Computed values

Crystal & Space group & Theory & Real part of the refractive index at 589 nm with the electric field perpendicular to c & Refractive index along the c axis at 589 nm \\
\hline
BiCaSr$_{2}$P & P4/mmm & r2SCAN+rVV10 shifted to the HSE06 gap & 3.62 & 3.47 \\